Within r²SCAN with semicore states, the 60 Zn atoms in amorphous ternary oxide containing gallium and zinc in a mole ratio of 1 to 5 (quenched sample no. 6, free of defects) (remark: such values missed their lab check; a learned potential made the glass) is found to have a ⁶⁷Zn C_Q magnitude averaged over all sites of 21.9 MHz, an average absolute nuclear quadrupole coupling constant (C_Q) of ⁶⁷Zn for the 55 sites with 4-fold oxygen coordination of 22.1 MHz and an average absolute nuclear quadrupole coupling constant (C_Q) of ⁶⁷Zn for the 5 sites with 5-fold oxygen coordination of 19.6 MHz.